amorphous HfO2 with 6.7×10¹⁴ OH/cm², reaction O-H* + LaCp3 → O-La(C5H5)2* + CpH (LaCp3 = tris(cyclopentadienyl)lanthanum) at a full inhibitor layer of aniline (bound by aniline + OH* → C6H6N* + H2O; 4.2 per nm²), surface cell area 1.19 nm² / optB88-vdW//r²SCAN+rVV10 (remark: not checked against measurements; a surface atom is drawn up, over an unknown barrier; one patch of a glass that a learned potential made) / reaction energy before product desorption, relative to the separated reactants 0.61 eV / E(separated products) − E(separated reactants) 1.22 eV